At the r2SCAN meta-GGA level, Ca at the Σ5 (001) twist GB in bcc Mo (lowest-energy site, one solute atom per 0.99 nm²) shows a shortest Ca-Mo distance from the solute of 2.79 Å, a Bader charge of the Ca solute of 1.14 e and a Voronoi volume of the Ca solute of 19.0 Å3.